DFT results

formula	symmetry	system	theory	calculated widest gap in the density of states around E_F [eV]	calculated electronic gap between occupied and empty levels [eV]
Cd2Hg3STe4	Cm	neutral Cd on the Hg site (site 2 of 3), supercell of 30 atoms	DFT-HSE06	0.320	0.320